## O vacancy near the amorphous SiO2/amorphous InGaZnO4 interface, a-SiO2 side, 4.3 Å from interface 2, site with 2 Si nearest neighbors
HSE06 results
remark: one site in one model; one charge is only metastable; includes a wider rearrangement of the stack; not converged with the cell's size; this method missed its lab check
ε(+2/+1) − E_VBM, a-InGaZnO4: 4.68 eV
energy from the +2/+1 transition level up to the amorphous InGaZnO4 CBM: -2.06 eV
ε(+2/+1) − E_VBM, a-SiO2: 5.55 eV
energy from the +2/+1 transition level up to the amorphous SiO2 CBM: 1.92 eV
ε(+2/0) − E_VBM, a-InGaZnO4: 2.94 eV
energy from the +2/0 transition level up to the amorphous InGaZnO4 CBM: -0.32 eV

## oxygen-vacancy–sulfur complex near the interface of an amorphous Al2O3 film on amorphous InGaZnO4, depth in a-Al2O3 = 0.4 Å, relative to interface 2
HSE06 results
remark: one site in one model; the glass itself may hold the carrier; includes a wider rearrangement of the stack; this method missed its lab check
ε(+2/0) − E_VBM, a-InGaZnO4: 2.61 eV